DFT results

Calculations on ZnAg2Sc in P4mm, no. 99 with DFT-PBEsol yield an average DOS within approximately ±0.2 eV of the Fermi level of 0.665 states/eV per atom, an average Fermi velocity of 3.772 10⁵ m/s, a G_Hill of 31.07 GPa, a VRH Young's modulus of 84.38 GPa, a C11 of 110.3 GPa and a C12 of 95.29 GPa.
Calculations on the (101) face of Cu8Au in I4/mmm, no. 139 (9.9 Å film) with DFT-HSE06 yield an average DOS within approximately ±0.2 eV of the Fermi level of 0.251 states/eV per atom.
With DFT-PBEsol, we obtain for the (100) face of SnCu2Au2Sb in I4mm, no. 107 (4.2 Å film) (remark: doubtful) an average DOS within approximately ±0.2 eV of the Fermi level of 0.278 states/eV per atom.
Calculations on the (101) face of AgAuZr4 in P4/mmm, no. 123 (12.5 Å film) with DFT-PBEsol yield an average DOS within approximately ±0.2 eV of the Fermi level of 0.856 states/eV per atom.
Calculations on the (11-20) face of TiHfN in P3m1, no. 156 (12.4 Å film) with DFT-r2SCAN yield an average DOS within approximately ±0.2 eV of the Fermi level of 0.666 states/eV per atom.
Calculations on the (0001) face of Al4NiRh2 in R-3m, no. 166 (6.7 Å film) with DFT-PBEsol yield an average DOS within approximately ±0.2 eV of the Fermi level of 0.499 states/eV per atom.
With OFR2, we obtain for TiHfSi in P4/nmm, no. 129 an average DOS within approximately ±0.2 eV of the Fermi level of 0.814 states/eV per atom.
Calculations on the (101) face of Mg2Sr3 in P4/mmm, no. 123 (12.3 Å film) with r2SCAN+SOC (remark: doubtful) yield an average DOS within approximately ±0.2 eV of the Fermi level of 0.923 states/eV per atom.